DFT results

compound & case & functional & remark & lowest unoccupied level of the slab (after the step, with any gaseous product gone, relative to vacuum) [eV] \\
\hline
chlorine-covered (111) surface of silicon & reaction SiH3(g) + Cl* → SiH3Cl(g) (abstraction by a radical) at a surface Si atom, simulation cell of area 1.15 nm² & r2SCAN+rVV10 & its k-points omit Γ, so the gap may be too wide & -4.88 \\